Calculated properties

ωB97M-V//r2SCAN+rVV10 run on CF3 on Si(100)(2×1) with a single OH and a single H on each dimer, the OH groups aligned on one side of the row, coverage 0.85 per nm², reacted: split into CF2 (on Si) and F (on Si), 1 C-F bond opened (remark: not checked against measurements; other products may be lower) finished: reactive adsorption energy E_ads vs. gas-phase adsorbate (more negative = stronger binding) = -2.42 eV
B2GP-PLYP-D3(BJ)//ωB97X-D3(BJ) run on gas-phase dissociative ionization e⁻ + Nb(NtBu)Br → NbBr⁺ + NtBu + 2 e⁻ (remark: not checked against measurements) finished: thermochemical threshold at 0 K = 12.85 eV
r2SCAN+rVV10 run on slab model of the orthorhombic Pca21 ZrO2 (101) surface (free-standing, 8 cation layers), polar axis [001], 1 HCl added to each side of the 37 Å² surface cell, positive and negative refer to the as-cut polarization (remark: not checked against measurements; the film left that phase as it relaxed, and what it became depends on the search; sensitive to the arrangement of H; the k-mesh can miss a band edge) finished: ionization potential of the positively poled surface = 7.77 eV, E_vac − E_VBM at the negative polar surface = 6.98 eV, EA (positive polar face) = 3.60 eV, E_ea (negatively polarised face) = 2.81 eV, calculated energy band gap (counting any surface states) = 4.17 eV
r2SCAN with HSE06 band edges run on monoclinic GaAl7N8 in Cm, H_i, ordered alloy, at the chemical-potential limit that minimizes the defect formation energy, μ_H = -0.71 eV referenced to the element (remark: a lower state may be missing; not checked against measurements) finished: formation energy E_f of the defect with charge +1 for a Fermi level at the top of the valence band = -0.34 eV, formation energy E_f of the defect with charge 0 for a Fermi level at the top of the valence band = 3.62 eV, formation energy E_f of the defect with charge -1 for a Fermi level at the top of the valence band = 5.96 eV, midgap formation energy = 2.27 eV
HISS run on single F-for-O substitution in an amorphous oxide with cation composition In:Ga:Zn = 4:2:3, at an O site with original In–O bond lengths of 2.09, 2.19, 2.24 and 2.28 Å (remark: a learned potential made the glass; not checked against measurements; one site in one model) finished: energy change on filling the oxygen vacancy from ½F2 (charge +2 before and +1 after, Fermi level at the conduction band edge, negative if favourable) = -4.82 eV
HSE06 hybrid DFT run on C in Fd-3m, Hg on C's site, net spin 3 μB at charge +1 and 2 μB at charge 0 (remark: the spin is unsure; such values missed their lab check) finished: luminescence band width at 0 K for capture of an electron by the defect with charge +1 = 0.17 eV, PL FWHM (0 K, hole capture, initial charge 0) = 0.18 eV
B3LYP-D4/C-PCM run on second transition state in the aqueous cleavage of the Si-O bond of Si(OH)3-OB(OH)3⁻ (a cluster model of borosilicate glass) by water (helped by H3PO4), 3 further explicit waters, etchant at 1 mol/L, associative path; at this point: 2 H transfers finished: Si–O(leaving group) distance = 1.997 Å, magnitude of the imaginary wavenumber = 536 cm^-1
harmonic transition-state theory on RPBE//rev-vdW-DF2 run on CCCHCHCHCHCHO* → CHCHCHCHCHCC* + O* on Cu(111) finished: decadic logarithm of the forward rate coefficient in s⁻¹ at 200 °C = -0.4, decadic logarithm of the forward rate coefficient in s⁻¹ at 300 °C = 2.0, decadic logarithm of the forward rate coefficient in s⁻¹ at 400 °C = 3.7, log10 of the site-normalized backward rate constant in s⁻¹ at unit coverages, 300 °C = 6.6
DFT (PBEsol) run on Mg-Ta co-doped wurtzite AlN with 25% Mg and 12.5% Ta on the cation sites, (0001) thin film under 0% biaxial strain, one quasirandom Al30Mg12Ta6N48 supercell (remark: not checked against measurements) finished: unit-cell parameter a = 3.226 Å, c = 5.053 Å
harmonic transition-state theory on r2SCAN+rVV10//rev-vdW-DF2 run on step in which adsorbed CHCHCO and adsorbed O react to give adsorbed CCHCO and adsorbed OH on Ni(111) (remark: the same calculation in rev-vdW-DF2 missed its lab check on barriers) finished: log10 of the forward rate constant in s⁻¹ at 200 °C, per site at unit coverages = 0.5, log10 of the forward rate constant in s⁻¹ at 300 °C, per site at unit coverages = 2.7, log10 of the forward rate constant in s⁻¹ at 400 °C, per site at unit coverages = 4.3, log10 of the site-normalized backward rate constant in s⁻¹ at unit coverages, 300 °C = 4.0
RPBE//rev-vdW-DF2 run on reaction TiCp(NH)Cl3* → TiCp(NH)Cl2* + Cl* on N/Ti-terminated TiN(100) finished: activation energy (E_a) relative to the adsorbed reactant state = 0.32 eV
r2SCAN meta-GGA run on amorphous 5:1:3 indium-gallium-zinc oxide, O atom (bonded to 1 In, 1 Ga and 1 Zn; to 2 In, 1 Ga and 1 Zn without the defect; 3.39 Å from the defect) at an O vacancy (charge +2; the missing O was bonded to 1 Ga and 2 Zn; nearest metals Zn at 2.4 Å, Ga at 2.5 Å, Zn at 2.7 Å, Zn at 3.0 Å and Zn at 3.4 Å) (remark: not checked against measurements; a learned potential made the glass; includes a lasting rearrangement of the glass; without the cell's charged background, about 0.2 eV higher per unit of positive charge; with the core hole its sign may differ) finished: ΔE_B(O 1s, initial state) with respect to the pristine-film O average = -0.12 eV, defect-induced initial-state shift in the O 1s binding energy of the same atom = -0.08 eV
ωB97X-D3(BJ) run on gaseous GaMeI⁺, singlet, cation of: iodo(methyl)gallium finished: ZPE = 1.010 eV, lowest harmonic vibrational frequency = 107 cm^-1, ω_max (harmonic) = 3179 cm^-1
r2SCAN meta-GGA run on substoichiometric polar Pca2_1 Hf0.25Zr0.75O2 with uncompensated oxygen vacancies occupying 1.56% of the O sublattice, zero stress, one Zr24Hf8O63 SQS supercell, coherent switching, oxygen moving across the cation planes, Pbcm pathway (remark: the same calculation in r2SCAN+rVV10 missed its lab check; real films switch at far lower fields) finished: intrinsic switching field from the maximum slope of the energy path, forward = 15.2 MV/cm, backward-switching intrinsic E_c, from the steepest gradient of the energy–polarization path = 15.1 MV/cm
RPBE ΔSCF on r2SCAN+rVV10 geometries run on gaseous iodomethane (CH3I), C atom (bonded to 3 H and I), free gas-phase molecule finished: C 1s ionization potential (IP, relative to vacuum, aligned to one experimental line) = 291.54 eV, C 1s binding energy shift relative to C bonded to 4 H in gas-phase CH4 = 0.70 eV
rev-vdW-DF2 run on WBr adsorbed on the W(110) surface (remark: this method missed its lab check; some starts fell apart, so it may be short-lived) finished: formation energy with W(s), HBr(g) and H2(g) as reference states = -0.73 eV